* gas-phase dissociative ionization e⁻ + InH(OMe) → In(OMe) + H⁺ + 2 e⁻: r2SCAN-D4//ωB97X-D3(BJ) (remark: not checked against measurements) reaction threshold energy from thermochemistry at 0 K 14.61 eV
* an α-In2Se3-type monolayer of In2Se3, at +2% biaxial strain, in a form that is polar, but stacked as AbBaC, on the polar form's lattice: r2SCAN+rVV10 (remark: not checked against measurements) ΔE relative to the polar phase 4.79 meV per 5-atom cell
* aqueous cleavage of the Si-N bond of Si(OPO(OH)2)(OH)2-NHSiH3 (a cluster model of nitride in phosphoric acid) by HF with H3O⁺, associative reaction path, 1 M etchant as a preformed complex, 3 added explicit waters: ωB97M-V/SMD//B3LYP-D4 (remark: this method missed its lab check) electronic energy ΔE of the prereaction complex referenced to the free reactants -73.3 kJ mol⁻¹, electronic energy ΔE of transition state 1 (hydrogen transfer and Si–F bond formation) referenced to the free reactants -71.3 kJ mol⁻¹, electronic energy of the adduct intermediate relative to the separated reactants -130.5 kJ mol⁻¹, electronic energy of the second transition state (Si–N bond breaking) with respect to the isolated reactants -106.9 kJ mol⁻¹, electronic energy ΔE of the product complex referenced to the free reactants -152.1 kJ mol⁻¹
* sapphire (Al2O3), Si–vacancy defect pair (Si_Al–V_Al), charge 0, spin 1, about C1 symmetry, nucleus: Si with 6 O at 1.75 to 1.88 Å, part of the defect, 3.8 Å from the atom with the most spin: PBEsol on HSE06 geometries net unpaired spin inside the atomic Voronoi polyhedron 0.000 electrons
* SiI2 transfer from adsorbed cyclo[CH(SiI2)CHCHCHCH] to the Si-terminated C49-TiSi2(021) surface (axes a < c < b) to leave adsorbed Cp: harmonic transition-state theory on RPBE//rev-vdW-DF2 (remark: an adsorbate has partly split) 300 °C reverse rate constant per site at unit coverages, log10(k/s⁻¹) 4.2
* free-standing rutile (P42/mnm) SnO2(101) slab with 6 cation layers, bare slab, in-plane cell relaxed, areas from the unrelaxed cell: one-shot HSE06 on r2SCAN+rVV10 orbitals and geometries (remark: not checked against measurements; the k-mesh can miss a band edge) ionisation potential averaged over the two faces 8.47 eV
* gas-phase dissociative ionization e⁻ + SiH2(OSiMe3) → SiH(OSiMe3) + H⁺ + 2 e⁻: ωB97M-V//ωB97X-D3(BJ) (remark: not checked against measurements) reaction threshold energy from thermochemistry at 0 K 15.73 eV
* fcc Al, migration of the Mg_Al–V_Al pair, path: the lowest for long-range travel: RPBE (remark: a rival form or path lies close; the same calculation in PBEsol missed its lab check) pressure derivative of the migration barrier, dE_m/dP 3.4 Å3, lowest slope of migration energy vs. tensile biaxial strain in the (111) plane among hop orientations -19 meV/%, highest slope of migration energy vs. tensile biaxial strain in the (111) plane among hop orientations -16 meV/%, (∂Em/∂ε)_min over orientations, uniaxial stress along [100], tension positive -46 meV/%, upper limit over orientations of the slope of hopping barrier versus tensile strain, uniaxial loading along [100] 18 meV/%
* monoclinic ZrO2(010) sandwiched between TiN(001) electrodes with an excess of 5.5 O atoms/nm², added N atom (bonded to 1 N at 1.37 Å, 2 Ti at 1.97 to 1.98 Å and 1 Zr at 2.31 Å; 0.7 Å outside the electrode's outer plane) at interstitial N (0.7 Å outside the electrode's outer plane) in a stack: PBEsol ΔSCF on r2SCAN geometries (remark: atoms' shifts narrowly missed their lab check; one small model of the interface; includes a wider rearrangement of the stack) binding energy of the nitrogen 1s core level from the Fermi energy, calibrated using one experimental line 397.51 eV, EB(N 1s) − mean EB(N 1s, defect-free electrode interior) 0.12 eV, initial-state (IS) core-level shift ΔEIS of N 1s, with the mean binding energy inside the electrode of the defect-free system taken as zero -0.19 eV, contribution of final-state effects to the nitrogen 1s XPS shift from the mean peak position inside the electrode of the defect-free system 0.31 eV
* 1H-TaS2 monolayer, free-standing, with one top-side S point vacancy and one Al atom: RPBE on rev-vdW-DF2 geometries (remark: the same calculation in r2SCAN+rVV10 missed its lab check) depth of the deepest binding site below the free-atom energy (positive if bound) 2.86 eV, ETS − E_free atom for penetration through the sheet 0.12 eV, ΔE_min (ref. adatom on pristine sheet) 0.05 eV, relative energy of the pass-through transition state (zero: adatom on pristine sheet) 3.03 eV
* a-InGaZnO4, O atom (bonded to 2 In and 1 Zn; 2.13 Å from the defect) at interstitial H (charge +1; as a hydroxyl; nearest metals Zn at 2.2 Å, Ga at 2.4 Å, In at 2.7 Å, Ga at 2.8 Å and In at 2.9 Å): DFT (r2SCAN) (remark: such values missed their lab check; a learned potential made the glass) ¹⁷O quadrupolar coupling constant C_Q 4.97 MHz, EFG asymmetry parameter η 0.57
* the aqueous reaction H15FSi10 (SMILES F[SiH]1[SiH]2[SiH2][SiH]3[SiH2][SiH]([SiH2]2)[SiH2][SiH]1[SiH2]3) + H2O → H17FOSi10 (SMILES O[SiH](F)[SiH]1[SiH2][SiH]2[SiH2][SiH2][SiH2][SiH]([SiH2]2)[SiH2]1), undissociated molecules at 1 mol/L in pure water, no explicit solvent: ωB97M-V/SMD//B3LYP-D4 (remark: checked against only a few measurements) ΔG_rxn at 25 °C -62.8 kJ mol⁻¹, change in electronic energy on reaction -86.9 kJ mol⁻¹
* B substituting for Al at the 180° domain wall on (21-30) in wurtzite AlN, defect of charge 0, one per 81 Å² of domain wall, -2% biaxial strain at right angles to the polar axis, IDB* advancing by moving its pre-existing kinks (one every 2½ cells): HSE06 on r2SCAN+rVV10 geometries (remark: not checked against measurements) domain-wall step barrier through the defect, easier direction 0.877 eV, ΔE‡ of the domain-wall step through the defect, harder direction 0.882 eV, highest overall energy barrier for domain-wall motion past the defect in the easier direction 1.545 eV, overall energy barrier for the domain wall to pass the defect, harder direction 1.545 eV, barrier to domain-wall motion in the defect-free reference, same wall area 1.235 eV
* interstitial H in amorphous Ga-Zn oxide (Ga:Zn = 2:1), 168-atom sample no. 6, Fermi level at the conduction band minimum, against ½H2: hybrid DFT (HSE06) (remark: a learned potential made the glass; the activation energy is too high, to judge by measurements) formation plus migration energy for long-range diffusion, from the lowest-energy site, charge state +1 1.16 eV
* amorphous In-Ga-Zn oxide (In:Ga:Zn = 5:1:6), Zn atom (neighbours O at 1.95, 2.07 and 2.17 Å; H at 1.65 Å; nearest metal Zn at 2.80 Å; 1.65 Å from the defect) at an O vacancy holding one H (charge 0; as H on metal; the missing O was bonded to 1 In and 3 Zn; nearest metals Zn at 1.9 Å, Zn at 2.0 Å, In at 2.2 Å, Zn at 2.2 Å and Zn at 3.1 Å): LAK on r2SCAN geometries (remark: a learned potential made the glass; it may ionize in a larger cell; this form is never the stable one in HSE06) atomic s spin population ρs in the PAW sphere 0.026 electrons, p component of the local spin magnetization in the PAW sphere 0.039 electrons, d component of the site-projected spin magnetisation (PAW sphere) 0.006 electrons
* the gas-phase reaction Ru(cod)(CO)3 → Ru(cod)(CO)2 + CO, cod: 1,5-cyclooctadiene: a collision-limit estimate on r2SCAN-D4//PBE0-D3(BJ) with Lindemann falloff (remark: not checked against measurements) upper bound on the rate constant as log10(k/s⁻¹), 300 °C, 100 Pa N2 4.5
* iodine transfer from adsorbed SiClI to the Si-terminated (10-11) surface of hexagonal MoSi2 to form adsorbed SiCl: r2SCAN+rVV10//rev-vdW-DF2 (remark: not checked against measurements; the surface itself rearranges) ΔE_rxn (species adsorbed separately) -0.67 eV
* clean tungsten (110) surface, ordered monolayer of the alkyne C6H10 (R-C≡CH → RCC* + ½ H2, R = butyl), molecules packed at 3.54 per nm², 1 to a cell: optB88-vdW on rev-vdW-DF2 geometries (remark: this kind of calculation missed its lab check; such changes were mostly too negative; noisy by about 0.05 eV) ΔWF upon coating -1.06 eV
* gas-phase reaction e + WF5 → WF4 + F⁺ + 2e: ωB97M-V//ωB97X-D3(BJ) (remark: not checked against measurements) reaction threshold energy from thermochemistry at 0 K 22.02 eV
* the reaction RuCp2* → Ru(cyclo[CCHCHCHCH])(Cp)* + H* on Ru(0001) precovered with 10.1 H per nm², 1.59 nm² cell: harmonic transition-state theory on r2SCAN+rVV10//rev-vdW-DF2 (remark: the same calculation in rev-vdW-DF2 missed its lab check on clean surfaces' barriers; the search may have missed a lower arrangement of the layer; any barrier to entering the layer is left out; may be too fast, as any rise to the separated fragments isn't counted) log₁₀ of the reaction probability per gas-surface collision at 300 °C, without blocking by the layer 0.0
* amorphous ternary oxide containing indium and gallium in a mole ratio of 1 to 5, O atom (neighbours Ga at 1.83 Å (which has 4 O), Ga at 1.88 Å (4 O), Ga at 2.14 Å (5 O)), defect-free quenched configuration #2: r2SCAN ΔSCF (remark: not checked against measurements; a learned potential made the glass) O 1s core-level shift (CLS) from the mean O binding energy in the pristine film 0.12 eV
* the reaction Ir(CH2CHCH2)(CO)2* → Ir(CH2CHCH2)(CO)* + CO* on Al/Ir-terminated IrAl(110): RPBE//rev-vdW-DF2 energy barrier for the surface reaction from the adsorbed initial state 0.20 eV
* gaseous MoF4(NH2)⁻, triplet, anion of: amidotetrafluoromolybdenum: B2GP-PLYP-D3(BJ)//ωB97X-D3(BJ) (remark: the singlet is spin-contaminated, so the true gap is probably about twice this) ΔE_elec(singlet − triplet) 0.36 eV
* F on O's site in amorphous Ga2O3, at an O site originally bonded to Ga at 1.82 Å, Ga at 1.91 Å, Ga at 1.95 Å, Fermi level at the conduction band minimum, against ½F2 and ½O2: DFT (r2SCAN) (remark: a learned potential made the glass; not checked against measurements; one site in one model; the ion has left its site, so it's more like an interstitial near a neutral vacancy) E_form, charge state -1 0.67 eV
* wurtzite CdS (space group P63mc), interstitial O: r2SCAN+rVV10 Bader charge of the O atom in charge state +1 -1.16 e, Bader charge of the O atom in charge state 0 -1.21 e, Bader charge of the O atom in charge state -2 -1.24 e
* the reaction cyclo[CCHCHCHCH]* → cyclo[CCCHCHCH]* + H* on Al/Sc-terminated Al3Sc(111) precovered with 13.8 Al per nm², 1.16 nm² cell: harmonic transition-state theory on optB88-vdW//rev-vdW-DF2 (remark: the same calculation in rev-vdW-DF2 missed its lab check on clean surfaces' barriers; the surface itself rearranges; an adsorbed state may be short-lived) 300 °C reverse rate constant per site at unit coverages, log10(k/s⁻¹) 6.3
* polar orthorhombic (Pca21) Hf0.5Zr0.5O2 with La on 6.25% of the cation sites and compensating vacancies on 1.56% of the O sites, (111) film at +3% biaxial strain, one quasi-random Hf15Zr15La2O63 cell, uniform polarization reversal with oxygen crossing the cation planes, through Pbcm: r2SCAN+rVV10 (remark: this method missed its lab check; real films switch at far lower fields) intrinsic coercive field from max. dE/dP along the path, forward switching 17.9 MV/cm, backward intrinsic coercive field (maximum-slope estimate from the switching path) 16.3 MV/cm
* Si(100)-(2×1) with one OH and one H on each dimer, all OH on the same side of the dimer row, etch step (*Si)2(*SiH)Si(OH) + HCl(g) → (*Si)(*SiH)SiCl(OH) + *SiH (HCl breaking the Si-Si back bond), lateral cell area of 1.18 nm²: RPBE//r2SCAN+rVV10 (remark: r2SCAN+rVV10 missed its lab check on barriers; a lower path may exist) activation barrier relative to the adsorbed state 2.38 eV, ETS − E_separated reactants 2.31 eV, reverse activation barrier, Ea,rev 2.16 eV
* gaseous IBr, name: iodine monobromide: binary-encounter-Bethe (BEB) theory on Hartree-Fock orbitals with an ωB97M-V threshold (remark: not checked against measurements) peak electron-impact total ionization cross section (TICS) 9.35 Å², peak position of the electron-impact ionization cross section 57 eV
* gaseous RhH(NH2)Cl3: ωB97M-V//ωB97X-D3(BJ) (remark: the singlet is spin-contaminated, so the true gap may be twice this; a species has a lower, rearranged form) energy of the singlet state with respect to the triplet state 7.5 kJ mol⁻¹
* an O vacancy near the interface of amorphous HfO2 on amorphous In3GaZn2O8, 0.7 Å into the amorphous In3GaZn2O8 from interface 2, at a site bonded to 1 Hf + 3 In: TASK (remark: one site in one model; not converged with the cell's size; a lower structure may be missing; the same calculation in HSE06 missed its lab check) effective U for charge state +1 -0.89 eV
* Mo(110) surface with a 1/2 ML (2×1) oxygen overlayer in threefold sites, surface Mo atom (bonded to O and 10 Mo, and to F of the adsorbate; 1.1 Å below the adsorbate-free surface's top heavy atom) beside intact adsorbed HF, θ = 0.89 nm⁻²: RPBE ΔSCF on r2SCAN+rVV10 geometries (remark: its lab check passed, but had no case like this; at best metastable, as a reacted form is lower) binding energy Eb of the molybdenum 3d5/2 level with respect to the Fermi energy after calibration to one experimental line 228.03 eV, molybdenum 3d5/2 core-electron binding energy shift (ΔCEBE) from the same level in the substrate 0.13 eV